First-principles data

orthorhombic intermetallic TiW$_{2}$ (Cmmm), neutral vacant W site ($\mathrm{Va_{W}}$) (site 3 of 3), 36-atom supercell, W-rich conditions | PET-OMat-S (machine-learned potential) | formation enthalpy 3.1 eV